Task: estimate the WC result for CsPbBr₂Cl (P4/mmm, tetragonal) (biaxial ε∥ = -1.6%, (100) plane).
Answer: hole mass (harmonic mean over directions) 0.135 m_e, energy relative to the unstrained cell 4.221 meV/atom and mean in-plane stress, positive in tension -1.135 GPa

Task: estimate the DFT-LDA result for In4GaAlN6 (P3m1) (+2% uniaxial strain along [11-20]).
Answer: hole mass (harmonic mean over directions) 0.155 m_e, energy relative to the unstrained cell 2.944 meV/atom and uniaxial stress, positive in tension 3.552 GPa

Task: estimate the AM05 result for LiBiZr₂O₆ (R3, rhombohedral).
Answer: hole mass (harmonic mean over directions) 2.961 m_e

Q: What does revPBE give for β-NaFeO2-type ZnGeN₂ (biaxial ε∥ = -1.5%, (001) plane)?
A: The hole mass (harmonic mean over directions) is 0.495 m_e.

Task: estimate the optB88-vdW result for HfCl₄ (P2/c, monoclinic) ([001] axis strained uniaxially by -3%) (remark: doubtful).
Answer: hole mass (harmonic mean over directions) 3.005 m_e

Task: estimate the DFT-LDA result for Al₂PAs (P4̄m2, tetragonal) (in the Ga₂PAs lattice).
Answer: hole mass (harmonic mean over directions) 0.290 m_e

Task: estimate the DFT-LDA result for WMo₃O₈ (P6̄m2, hexagonal) ([11̄00] axis strained uniaxially by -2%).
Answer: hole mass (harmonic mean over directions) 0.531 m_e

Task: estimate the GGA-PBEsol result for Ge3N4 (P31c) (remark: doubtful).
Answer: hole mass (harmonic mean over directions) 1.377 m_e